Computed values

interstitial H near the interface of amorphous Al2O3 on ZnO(11-20), amorphous Al$_{2}$O$_{3}$ layer, 2.7 Å away from interface 1, bonded to 1 oxygen when the charge is +1 and to 2 aluminum when it is -1 by HISS (remark: one site in one model; shallow levels aren't counted) -> lowest-energy charge state over the entire ZnO bandgap 1 e